* gaseous MgCp(CF3)⁻, doublet, anion of: (cyclopentadienyl)(trifluoromethyl)magnesium: ωB97X-D3(BJ) stockholder (Hirshfeld) charge on Mg 0.11 e, charge on the Cp moiety from Hirshfeld population analysis -0.54 e, trifluoromethyl group charge (Hirshfeld) -0.56 e, Hirshfeld spin population on the Mg atom 0.76, sum of Hirshfeld atomic spin populations over the Cp ligand 0.14, Hirshfeld spin population of the trifluoromethyl group 0.09
* gaseous Mg(OH)(acac)⁺, doublet, cation of: (acetylacetonato)(hydroxo)magnesium: ωB97X-D3(BJ) stockholder (Hirshfeld) charge on Mg 0.76 e, hydroxo ligand Hirshfeld charge q(OH) -0.36 e, Hirshfeld charge of the acetylacetonate ligand 0.61 e, Hirshfeld spin population on the Mg atom 0.01, Hirshfeld spin population of the OH ligand 0.00, Hirshfeld spin population on the 2,4-pentanedionato ligand 0.99